First-principles data

We ran RPBE+U on ZnMgSe2 (No. 160) and found that its harmonic mean of the directional hole effective masses is 0.383 m₀.
When Ba2ZrTiO6 (Pmm2) (+1% biaxial strain in the (010) plane) is calculated with DFT-HSE06, the computed smallest direct gap is 4.288 eV.